Compound; Symmetry; Method; Nearest neighbours (V–Br) [Å]; Nearest neighbours (In–Br) [Å]
In2VBr6; No. 146; r2SCAN+U+rVV10; 2.64; 2.69